Simulation summary

HSE06 on r²SCAN geometries gives an In atom (bonded to 5 O; to 6 O without the defect; 2.36 Å from the defect) at an O vacancy (charge +2; the missing O was bonded to 4 In; nearest metals In at 2.4 Å, In at 2.4 Å, In at 2.6 Å, In at 2.7 Å and Ga at 3.3 Å) in a-In–Ga–Zn–O with cation ratio In:Ga:Zn = 3:2:1 (remark: such values missed their lab check, which had only other elements; a learned potential made the glass; includes a lasting rearrangement of the glass) a ¹¹⁵In nuclear quadrupole coupling constant (C_Q) of 157 MHz.

HSE06 on r²SCAN geometries gives an In atom (bonded to 6 O; 3.09 Å from the defect) at interstitial H (charge -1; as H on metal; nearest metals In at 1.8 Å, In at 3.1 Å, In at 3.4 Å, In at 3.5 Å and In at 3.5 Å) in a-In–Ga–Zn–O with cation ratio In:Ga:Zn = 4:1:1 (remark: such values missed their lab check, which had only other elements; a learned potential made the glass; usually not the lowest form at this charge) a ¹¹⁵In nuclear quadrupole coupling constant (C_Q) of 271 MHz.

HSE06 on r²SCAN geometries predicts that an In atom (bonded to 5 O at 2.09 to 2.31 Å) in a-In–Ga–Zn–O with cation ratio In:Ga:Zn = 10:1:1 (quenched sample no. 5, free of defects) (remark: such values missed their lab check, which had only other elements; a learned potential made the glass) has a ¹¹⁵In nuclear quadrupole coupling constant (C_Q) of 245 MHz.

r²SCAN gives an In atom (bonded to 6 O; 3.25 Å from the defect) at an O vacancy with one H 2.8 Å away (charge -1; as H on metal; the missing O was bonded to 3 In; the metals nearest to the vacant site are In at 1.6 Å, In at 1.8 Å, In at 2.3 Å, In at 3.2 Å and Ga at 3.6 Å) in amorphous In-Ga-Zn oxide (In:Ga:Zn = 3:1:1) (remark: such values missed their lab check, which had only other elements; a learned potential made the glass; it may ionize in a larger cell; metals trap two of the electrons, and in HSE06 such forms are almost never as stable as charge +1) a ¹¹⁵In nuclear quadrupole coupling constant (C_Q) of 185 MHz and an electric field gradient asymmetry parameter of 0.56.

LAK on r²SCAN geometries gives an In atom (bonded to 6 O; 3.98 Å from the defect) at interstitial H (charge +1; as a hydroxyl; nearest metals Ga at 2.5 Å, In at 2.6 Å, Ga at 2.7 Å, Ga at 2.8 Å and In at 3.2 Å) in amorphous In-Ga oxide (In:Ga = 1:2) (remark: such values missed their lab check, which had only other elements; a learned potential made the glass) a ¹¹⁵In nuclear quadrupole coupling constant (C_Q) of 350 MHz.

HSE06 on r²SCAN geometries gives an In atom (bonded to 6 O; 2.83 Å from the defect) at interstitial H (charge +1; as a hydroxyl; nearest metals Ga at 2.4 Å, Ga at 2.6 Å, In at 2.8 Å, In at 3.1 Å and Zn at 3.3 Å) in amorphous InGaZnO₄ with a low mass density of 5.24 g cm⁻³ (remark: such values missed their lab check, which had only other elements; a learned potential made the glass; includes a lasting rearrangement of the glass) a ¹¹⁵In nuclear quadrupole coupling constant (C_Q) of 281 MHz.

r²SCAN predicts that an In atom (bonded to 6 O at 2.11 to 2.40 Å) in amorphous In-Zn oxide (In:Zn = 2:1) (defect-free, quenched sample 7) (remark: such values missed their lab check, which had only other elements; a learned potential made the glass) has a ¹¹⁵In nuclear quadrupole coupling constant (C_Q) of -141 MHz and an electric field gradient asymmetry parameter of 0.56.

r²SCAN gives an In atom (bonded to 5 O; 2.81 Å from the defect) at interstitial H (charge -1; as a hydroxyl; nearest metals Zn at 2.5 Å, Zn at 2.8 Å, In at 2.8 Å, In at 2.8 Å and Zn at 2.8 Å) in a-In–Ga–Zn–O with cation ratio In:Ga:Zn = 5:1:3 (remark: such values missed their lab check, which had only other elements; a learned potential made the glass; it may ionize in a larger cell; metals trap two of the electrons, and in HSE06 such forms are almost never as stable as charge +1; includes a lasting rearrangement of the glass) a ¹¹⁵In nuclear quadrupole coupling constant (C_Q) of -254 MHz and an electric field gradient asymmetry parameter of 0.88.